First-principles data

MoN2 (space group P63/mmc) / RS-DDH / calculated band gap Eg: 1.44 eV
monoclinic Ca2La2O2S3 (space group No. 12) / HSE06 / calculated band gap Eg: 3.11 eV
monoclinic Re4S5Se3 (space group No. 8) / MVS / calculated band gap Eg: 0.00 eV
TiPd2O6 (space group P-31m), on the lattice of ZrPd2O6 / HSE06 / calculated band gap Eg: 2.02 eV